First-principles data

ordered Cs₀.₅Rb₀.₅AuCl₃ [I4̄m2] by HSE06 hybrid DFT => calculated E_g 0.93 eV
Ba₂CoNbO₆ [C2/c] by r2SCAN+U => cell volume per atom 13.3 Å^3/atom
B₂HLiO₅Zn [P1] by DD-r2SCANH with spin-orbit coupling => energy by which the lowest direct gap exceeds the band gap with the DD-r2SCANH functional 0.40 eV
Cs₂HgPo₄Sn [C2] by r2SCAN+rVV10 => compression modulus 14 GPa
Cl₆HfSn [P312] by r2SCAN+rVV10 => density 3.57 g/cc, ΔE vs. competing phases 12 meV per atom, cohesion energy 4.05 eV per atom
H₄MnTi [P4/mmm] by DFT (PBEsol) => density 4.81 g/cc, DOS(E_F) 0.31 per eV per atom
Cl₃IrTe₆ [R3̄c] by HSE06 hybrid DFT => calculated smallest direct band-gap energy E_g,dir 2.01 eV
O₃Pb₂Rb₂ [I2₁3] by HSE06 hybrid DFT => calculated smallest direct band-gap energy E_g,dir 2.57 eV
U2Mo [Fmmm] by r2SCAN meta-GGA => shear modulus 56 GPa, tensile modulus 152 GPa
Na3TaS4 [P-43m] by HSE06 hybrid DFT => calculated E_g 4.29 eV
CrHfO₆Ta [P312] by DFT (PBE) => largest local moment 2.32 Bohr magnetons, saturation magnetisation μ_0M_s 0.00 T, lowest energy among non-FM spin configurations, referenced to FM -4 meV per magnetic atom
perovskite KNiF3 [Pm-3m] by PBE0 => magnetization M 0.00 μB/atom